| compound | space group | functional | ħω_p [eV] | vF,rms [×10⁵ m/s] | ρ0 × λ [×10⁻¹⁶ Ω m²] | minimum plasma energy ħω_p [eV] | largest principal plasma frequency [eV] | resistivity–mean free path product along the best axis [×10⁻¹⁶ Ω m²] |
|---|---|---|---|---|---|---|---|---|
| C1 Se5 Zr4 | C2/m, #12 | r²SCAN | 2.68 | 4.13 | 30.5 | 1.55 | 3.87 | 16.2 |